Simulation summary

Crystal, Space group, Case, Theory, Remark, Net spin moment of the cell [μB], Largest spin moment on one atom [μB]
4H-stannic sulfide, -, "As_{S} (site 2 of 2), 1-in-16 replacement", PBE+D3(BJ), "doubtful: the moment doesn't fit the electron count, so bands are partly filled on this k-mesh", 0.893, 0.177
SrCaTi₂O₆, "I4̄2m, No. 121", "neutral V_{O} (site 2 of 2), periodic cell with 40 atoms", RPBE, "doubtful: the moment doesn't fit the electron count, so bands are partly filled on this k-mesh", 1.774, 0.298
Y₄AsO₄Cl, "P2/m, No. 10", "N_{O} (site 1 of 2), with 12.5% nitrogen", DFT (r2SCAN), doubtful, 0.111, 0.023
LuScSi₂O₇, "C2, No. 5", "N_{O} (site 4 of 4), 1-in-21 replacement", DFT (r2SCAN), -, 1, 0.534
InAl₃N₄, "P3m1, No. 156", "neutral V_{In}, periodic cell with 32 atoms", WC, "doubtful: the moment doesn't fit the electron count, so bands are partly filled on this k-mesh", 2.233, 0.210
SnZnSeTe, P3m1, "Cu substituting for Sn (3-fold site), 1 in 8", B3LYP, doubtful, 0.000, 0.000
vacancy-ordered double perovskite caesium hexachloroplatinate, -, "neutral V_{Pt}, periodic cell with 36 atoms", DFT (r2SCAN), -, 4, 0.688
wurtzite magnesium telluride, "P6₃mc, No. 186", "Sb_{Te}, 1-in-18 replacement", DFT-PBE, -, 1, 0.483
Sn₂BrI₃, "P3m1, No. 156", "neutral V_{Sn} (next to 6 I), periodic cell with 24 atoms", PBE+D3(BJ), "doubtful: the moment doesn't fit the electron count, so bands are partly filled on this k-mesh", 0.661, 0.035
CdCr2Se4, I41/amd, "Fe substituting for Cd, 1 in 4", DFT-PBEsol, -, 28, 3.109
Ga₃P₂As, "Imm2, No. 44", "neutral Ga_{As}, periodic cell with 30 atoms", rSCAN, "doubtful: the moment doesn't fit the electron count, so bands are partly filled on this k-mesh", 0.967, 0.117
sulvanite copper niobium selenide, -, "Re_{Nb}, 1-in-4 replacement", DFT-PBEsol, -, 2, 0.978
Cd₄SeTe₃, "P3m1, No. 156", "Bi_{Te} (site 1 of 3), 1-in-12 replacement", DFT-PBE, "doubtful: the moment doesn't fit the electron count, so bands are partly filled on this k-mesh", 0.556, 0.116
GeC, P3m1, "neutral Ge vacancy (site 3 of 5), 30-atom cell", DFT (r2SCAN), "doubtful: the moment doesn't fit the electron count, so bands are partly filled on this k-mesh", 3.521, 0.519
rutile nickel difluoride, "P4₂/mnm, No. 136", "Cr_{Ni}, 1-in-8 replacement", DFT-PBEsol, not the ground state; doubtful, 16, 2.862
α-aluminum trifluoride, "R3̄c, No. 167", "Co_{Al}, 1-in-8 replacement", DFT-PBEsol, -, 4, 3.135